When a defect pair of calcium at the hafnium position and nitrogen at the oxygen position in m-HfO2 (charge +2, spin 1/2, on the O site with 3 Hf at a mean 2.08 Å, about C1 symmetry, nucleus: N with 2 O at 1.35 to 1.36 Å, 2 Hf at 2.38 to 2.60 Å and 1 Ca at 2.49 Å, part of the defect and with the most spin) is calculated with hybrid DFT (HSE06), the integrated p spin density inside the atomic PAW sphere is 0.455 electrons.

We ran hybrid DFT (HSE06) on antimony at the nitrogen position in wurtzite AlN (charge +3, spin 3/2, about C3v symmetry, nucleus: N with 4 Al at 1.87 to 1.93 Å, 2.93 Å from the atom with the most spin, mean of 3 alike) (remark: the ground state is unsure) and found that its integrated p spin density inside the atomic PAW sphere is 0.094 electrons.